Calculated properties

Formula	Space group	Case	Theory	Result
MnFe2O4	Cmcm	-	derived from the RPA on the spins' coupling (on r2SCAN+U's orbitals)	absolute RPA energy difference between the ferromagnetic state and the lowest-energy competing magnetic order 128 meV per magnetic atom
Pt2Se	P212121	no spin	r2SCAN+rVV10	ΔHf -0.06 eV atom⁻¹